Computed values

Compound & Functional & Remark & Work function of the parted electrode [eV] & Unrelaxed work of separation [J/m²] \\
\hline
Sn$_{3}$Pt/amorphous HfO$_{2}$ stack & r²SCAN & a learned potential made the glass & 4.233 & 0.486 \\
CuPt/amorphous Al$_{2}$O$_{3}$ stack & r²SCAN & a learned potential made the glass & 4.817 & 1.402 \\